Calculated properties

Formula & Space group & Method & Average volume per atom [Å3/atom] \\
\hline
Cu2PdSn & Fm-3m & SevenNet-l3i5 (machine-learned potential) & 15 \\